First-principles data

crystal & space group & case & functional & remark & result \\
\hline
SrCaSn4 & No. 10 & - & MACE-MPA-0 (machine-learned potential) & - & compression modulus 36 GPa \\
Pb2ZrO2Se2 & No. 139 & ε = +3% along [110], all other strain components zero & DFT-PBEsol & - & average electron effective mass 0.26 m0 \\
V5Ta & P-62m & - & PET-OMAD-S (machine-learned potential) & - & ΔHf 0.29 eV atom⁻¹ \\
In2HgTe2 & P21/m & - & DFT-PBEsol & - & density of states within about 0.2 eV of the Fermi energy 0.379 states/eV per atom \\
W5Ta & No. 123 & (001) plane strained biaxially by +2%, remaining dimensions unchanged & DFT-PBEsol & - & density of states within about 0.2 eV of the Fermi energy 0.400 states/eV per atom; E_strained − E_unstrained 26.37 meV per atom; average in-plane normal stress (+ tensile, − compressive) 12.80 GPa \\
Y2TiLi6 & No. 191 & - & DFT-PBEsol & - & mean atomic volume 21.5 Å³/atom \\
In3S4 & No. 12 & - & DFT-HSE06 & doubtful: it includes the strain energy of another functional's geometry & ΔHf -0.57 eV atom⁻¹ \\
SnInBiTe4 & - & two-dimensional (2D) nanosheet & DFT (LDA) & doubtful & electron affinity 5.08 eV \\
Al8P7As & No. 42 & - & DFT-PBEsol & - & calculated band gap 1.35 eV \\
TiMo2SiN2 & No. 99 & - & DFT-HSE06 & doubtful: it includes the strain energy of another functional's geometry & ΔHf -0.19 eV atom⁻¹ \\
C22H12Te4 & No. 2 & - & r²SCAN+D3(BJ) & - & density 2.693 g/cc; average distance from each atom to its closest neighbor 1.270 Å; unit cell dimension a 6.306 Å; unit cell dimension b 8.724 Å; mean distance between the tellurium site and the 2 closest atoms 2.101 Å \\
Ge10Sn3SiC2 & No. 8 & +1.2% uniaxial deformation along [010] & SevenNet-l3i5 (machine-learned potential) & - & mean atomic volume 22.5 Å³/atom \\